RPBE//PBE0-D3(BJ) gives the gas-phase reaction CoH(PF3)4 → CoH(PF3)3 + PF3 (remark: the same calculation in ωB97M-V missed its lab check) a reaction enthalpy at 298 K of 135.5 kJ/mol.
rev-vdW-DF2 gives the reaction Al(CH3)2Cl2* → Al(CH3)Cl2* + CH3* on Al-terminated θ-CuAl2(001) a breaking Al-C bond distance at the TS of 2.59 Å, a magnitude of the TS imaginary frequency with the slab atoms held fixed of 15 cm^-1, a total net Bader charge of the adsorbed species in the TS geometry of -1.48 e and a zero-point energy correction to the forward activation energy of 0.00 eV.
r2SCAN predicts that an added oxygen atom in amorphous TaC (in one cell, at the highest saddle of the easiest endless path, with nearby atoms Ta 1.96, Ta 1.99, Ta 2.05 Å away, without zero-point energy) (remark: not checked against measurements; for H in metallic glasses such barriers are mostly above the measured ones; a learned potential made the glass) has a permeation activation energy (per atom, referenced to gas-phase triplet O₂) of -0.83 eV and a diffusion barrier of 2.97 eV.
HSE06 gives Ru on Hf's site in monoclinic HfO2 in P21/c (in its lowest form at each charge) (remark: not checked against measurements) a (0/1-) level relative to the valence band maximum of 2.74 eV, a pressure dependence of the (0/-1) level above EV, d(ET − EV)/dP of 14 meV/GPa and a shift per unit pressure of the (0/-1) trap depth measured from the conduction band edge, EC − ET of -14 meV/GPa.
HSE06-D3(BJ)//r²SCAN+rVV10 gives the reaction O-H* + In(acac)3 → O-In(acac)2* + Hacac (first ligand exchange) on amorphous InGaZnO₄ with 6.9 OH/nm² (1.16 nm² cell) (remark: r2SCAN+rVV10 missed its lab check on barriers; crowded by its periodic images; one patch of a glass that a learned potential made) a transition-state energy relative to the adsorbed state of 0.73 eV, an ETS relative to separated reactants of -1.21 eV and a reverse barrier from the adsorbed products of 0.04 eV.
harmonic transition-state theory on rev-vdW-DF2 predicts that the bond scission of adsorbed CH₃C(C)N that gives CH₃CC* and N* on cobalt (0001) (remark: this method missed its lab check on barriers) has a log₁₀ of the forward rate constant kf (s⁻¹) at 200 °C of 4.1, a log₁₀ of the forward rate constant kf (s⁻¹) at 300 °C of 5.8, a log₁₀ of the forward rate constant kf (s⁻¹) at 400 °C of 6.9 and a lg(k_rev/s⁻¹) at 300 °C, site-normalised, unit coverages of 2.7.
r2SCAN predicts that P63mc GaN containing 1.2×10²¹ cm⁻³ of S_N substitutional defects (2.78% of N sites) (periodic array of neutral dopants, at the undoped r2SCAN lattice) (remark: not checked against measurements) has an average relative lattice constant change expected on relaxing the supercell of 0.714 %, a Δc/c upon cell relaxation of 0.822 %, a fractional change in lattice spacing normal to c if the supercell were relaxed of 0.659 %, a relative change in lattice parameter per unit dopant concentration of 5.85 Å³ and a calculated energy gap change attributable purely to doping-induced lattice strain of -0.149 eV.
LAK on r²SCAN geometries predicts that an O atom (bonded to 1 In, 1 Ga and 1 Zn; 3.38 Å from the defect) at interstitial H (charge -1; as H on metal; nearest metals In at 1.9 Å, In at 2.0 Å, Ga at 2.8 Å, Ga at 3.0 Å and In at 3.5 Å) in amorphous In-Ga-Zn oxide (In:Ga:Zn = 3:2:1) (remark: such values missed their lab check; a learned potential made the glass; the structure isn't a minimum in HSE06; usually not the lowest form at this charge; the sign means little, as η is near 1) has a ¹⁷O quadrupolar coupling constant C_Q of -4.78 MHz.
r2SCAN predicts that polar orthorhombic (Pca21) Hf₀.₅Zr₀.₅O₂ with Mg on 3.12% of the cation sites and compensating vacancies on 1.56% of the O sites ((111) film at -3% biaxial strain, one quasi-random Zr16Hf15MgO63 cell, uniform polarization reversal with oxygen crossing the cation planes, through Pbcm) (remark: the same calculation in r2SCAN+rVV10 missed its lab check; real films switch at far lower fields) has an ideal coercive field from the steepest point of the switching energy profile, forward of 14.8 MV/cm and an intrinsic coercive field from the maximum slope of the switching path, backward of 15.6 MV/cm.
HSE06 on r²SCAN geometries predicts that SiGe (F-43m) with P on 3.7% of the Ge sites (8.7×10²⁰ cm⁻³) (ordered alloy, periodic array of neutral dopants, at the undoped r2SCAN lattice, no spin-orbit coupling) (remark: not checked against measurements) has a valence-band shift ΔEv relative to the undoped crystal, aligned at the host cores of -0.062 eV, a retained spectral weight at the valence band maximum (VBM) of 98 %, a P character at the top of the valence band of 1.1 %, a change in CBM energy due to doping, with the host atom cores as reference of -0.097 eV, a remaining spectral weight at the bottom of the conduction band of 97 % and a percentage contribution of phosphorus to the conduction band minimum (CBM) of 4.1 %.
r²SCAN+rVV10 predicts that hydroxylated α-Al2O3(0001), with 15.3 bridging OH per nm², after replacing 15.3 OH per nm² by F (1.37 nm² cell) has a mean atoms-in-molecules (AIM) charge by Bader partitioning for added F with Al coordination number 2 of -0.89 e and a d_F-Al (avg.), added F bound to 2 Al of 1.801 Å.
r²SCAN+rVV10 predicts that polar orthorhombic (Pca21) HfO₂ with Mg on 3.12% of the cation sites and compensating vacancies on 1.56% of the O sites ((001) film at +1% biaxial strain, one quasi-random Hf31MgO63 cell) has a cell volume per cation of 33.57 Å³, a ⟨δ_polar⟩ of the anions from fluorite sites of 0.264 Å and an in-plane film stress, averaged over the two in-plane directions (tensile > 0) of 4.5 GPa.
rev-vdW-DF2//r²SCAN+rVV10 predicts that the etch step (*N)2(*NH)Si(OH) + HF(g) + HF(g) → (*N)2SiF(OH)···*NH2 + HF(g) (HF adding across the Si-N back bond (to *NH), with a second HF as the proton's relay) on β-Si₃N₄(0001) slab capped with 6.0 OH/nm² and 6.0 NH/nm² (1.50 nm² cell) (remark: not checked against measurements; the surface is metastable, as it has a lower form) has an E_coads (both molecules before reaction, negative when bound) of -1.11 eV, a ΣE(isolated products) − ΣE(isolated reactants) of 0.42 eV, a ΔE_rxn (separated reactants → separated products, best site found) of 0.36 eV, a reaction energy before product desorption (relative to isolated reactants) of -0.23 eV and an E_des of the gaseous product of 0.65 eV.
PW6B95-D3(BJ)//ωB97X-D3(BJ) predicts that the product complex of the gas-phase ligand exchange Sn(N(CH3)2)4 + AlH3 → SnH(N(CH3)2)3 + AlH2(N(CH3)2) (singlet) (remark: not checked against measurements) has an enthalpy at 298 K with respect to the infinitely separated reactants of -243.2 kJ/mol.
HSE06 + Boltzmann transport with a constant mean free path predicts that Zr₅Sb₄ in P6₃/mcm (r2SCAN structure) (remark: the same calculation in r2SCAN missed its lab check; the mean Hall coefficient's sign depends on the scattering that is assumed; so anisotropic that a polycrystal's value can lie far from the mean) has a low-field ordinary Hall constant at 295 K for a field applied along the a direction (positive if hole-like) of -6.32 ×10⁻¹⁰ m³/C, a weak-field ordinary Hall constant at 295 K for a c-axis field (positive if hole-like) of 15.0 ×10⁻¹⁰ m³/C and a low-field ordinary Hall constant at 295 K, averaged over field directions (positive if hole-like) of 0.775 ×10⁻¹⁰ m³/C.
ωB97M-V//ωB97X-D3(BJ) predicts that the gas-phase dissociative ionization e⁻ + GaMe(iPr) → GaMe⁺ + iPr + 2 e⁻ (remark: not checked against measurements) has a 0 K thermochemical threshold energy of 8.78 eV.